Calculated properties

wurtzite ZnO (P6_3mc), rhenium incorporated on the zinc sublattice, defect charge +3, total spin 1, approximate point group C3v
functional: DD-PBE0 on HSE06 geometries
net spin on all the O atoms: 0.47 electrons
net spin on all the Re atoms: 1.47 electrons
net spin on all the Zn atoms: 0.07 electrons

monoclinic ZrO2 (P2_1/c), scandium incorporated on the zirconium sublattice adjacent to scandium incorporated on the zirconium sublattice, charge state -1, total spin 1/2, approximate point group C1
functional: HSE06 hybrid DFT
remark: this charge is never the stable one
net spin on all the O atoms: 1.03 electrons
net spin on all the Sc atoms: -0.02 electrons
net spin on all the Zr atoms: -0.02 electrons

tetragonal SrTiO3 (I4/mcm), Re on Ti's site, charge +2, spin 1/2, about C1 symmetry
functional: PBEsol on HSE06 geometries
remark: some of the distortion may be the host's own
net spin on all the O atoms: 0.30 electrons
net spin on all the Re atoms: 0.49 electrons
net spin on all the Sr atoms: 0.02 electrons
net spin on all the Ti atoms: 0.20 electrons

quartz (SiO2) (P3_221), phosphorus incorporated on the silicon sublattice adjacent to tin incorporated on the silicon sublattice, charge state 0, total spin 1/2, approximate point group C1
functional: r2SCAN on HSE06 geometries
net spin on all the O atoms: 0.51 electrons
net spin on all the P atoms: 0.01 electrons
net spin on all the Si atoms: 0.01 electrons
net spin on all the Sn atoms: 0.47 electrons

zircon-type ZrSiO4, silicon monovacancy, 0 charge state, S = 1, near-C1 symmetry
functional: PBEsol on HSE06 geometries
remark: a lower, rearranged state exists; the state is in doubt
net spin on all the O atoms: 1.98 electrons
net spin on all the Si atoms: 0.00 electrons
net spin on all the Zr atoms: 0.02 electrons